{"formula": "Fe3Al", "sg": "Fm-3m", "xc": "TPSS", "net magnetization [μB per atom]": 1.49, "expt.": "saturation moment per atom 1.3 μB"}
{"formula": "GeSSe", "sg": "P3m1", "xc": "PBE+D3(BJ)", "ρ_calc [g/cm3]": 4.898, "mean nearest-neighbour distance [Å]": 2.480, "lattice parameter a [Å]": 3.507, "lattice constant c [Å]": 5.845, "mean bond length between the Ge site and its 6 nearest neighbours [Å]": 2.493, "expt.": "GeSSe (α): density 4 g/cm³"}
{"formula": "Y2CoGa8", "sg": "P4/mmm", "case": "uniaxially strained by -2% along [001]", "xc": "r2SCAN", "volume [A^3/atom]": 17.6}
{"formula": "Mo2SeTe3", "sg": "P3m1", "case": "+1% uniaxial strain along [0001]", "xc": "rVV10", "strain energy per atom [meV per atom]": 0.372, "uniaxial stress σ (positive in tension) [GPa]": 0.453}
{"formula": "FePtNi", "sg": "P3m1", "case": "+3% biaxial strain in the (0001) plane", "xc": "PBEsol", "electronic density of states near the Fermi level (within about 0.2 eV) [states/eV per atom]": 0.951, "average Fermi velocity [10⁵ m/s]": 3.616, "spin polarization P close to the Fermi level [%]": -60.99, "highest spin magnetic moment among all atomic sites [μB]": 2.868, "strain energy per atom [meV per atom]": 28.05, "average in-plane normal stress (+ tensile, − compressive) [GPa]": 11.32}
{"formula": "CdZnS2", "sg": "P3m1", "case": "under biaxial strain of +4.5% in the (0001) plane, other dimensions fixed", "xc": "PBE", "reciprocal of the direction-averaged inverse hole effective mass [m₀]": 0.354, "strain energy per atom [meV per atom]": 33.25, "average in-plane normal stress (+ tensile, − compressive) [GPa]": 4.912}
{"formula": "wurtzite boron nitride", "case": "biaxial ε∥ = +1%, (10-10) plane", "xc": "PET-OMat-S (machine-learned potential)", "strain energy per atom [meV per atom]": 3.540, "average in-plane normal stress (+ tensile, − compressive) [GPa]": 9.295}
{"formula": "SnGeSi2O8", "sg": "Pm", "case": "biaxial ε∥ = -1%, (001) plane", "xc": "PBEsol", "lattice parameter a [Å]": 4.319, "lattice parameter b [Å]": 2.841, "lattice constant c [Å]": 8.989, "ρ_calc [g/cm3]": 5.652, "mean nearest-neighbour distance [Å]": 1.833, "minimum first-shell distance around O [Å]": 1.784}
{"formula": "MgZn3S4", "sg": "P3m1", "case": "uniaxially strained by -3.6% along [0001]", "xc": "PBEsol", "lattice parameter a [Å]": 3.873, "lattice constant c [Å]": 12.15, "ρ_calc [g/cm3]": 3.670, "mean nearest-neighbour distance [Å]": 2.316, "minimum first-shell distance around Mg [Å]": 2.375, "d_max from Mg to its first coordination shell [Å]": 2.414}
{"formula": "Ag2PbAsI", "sg": "P3m1", "case": "-0.75% biaxial strain in the (0001) plane", "xc": "PBEsol", "computed minimum direct band gap [eV]": 0.587}
{"formula": "Sn2SSe", "sg": "Pmn21", "xc": "rev-vdW-DF2", "volume [A^3/atom]": 26.1}
{"formula": "NbWMoSi6", "sg": "Fmm2", "case": "biaxial ε∥ = -2.4%, (001) plane", "xc": "PBEsol", "electronic density of states near the Fermi level (within about 0.2 eV) [states/eV per atom]": 0.271, "strain energy per atom [meV per atom]": 29.89, "average in-plane normal stress (+ tensile, − compressive) [GPa]": -15.26}